At the r2SCAN+rVV10 level, an NbOI2-type monolayer of NbOI2 (at -2% strain along the halogen-bridged axis with the other axis held, uniform polarization reversal at fixed lattice, s is the path length over all atoms) (remark: not checked against measurements) shows an energy relative to the start at s = 0.04 Å of 1.9 meV per 8-atom cell, an energy relative to the start at s = 0.07 Å of 6.8 meV per 8-atom cell, an energy relative to the start at s = 0.12 Å of 11.9 meV per 8-atom cell, an energy relative to the start at s = 0.18 Å of 6.5 meV per 8-atom cell and an energy relative to the start at s = 0.23 Å of 3.7 meV per 8-atom cell.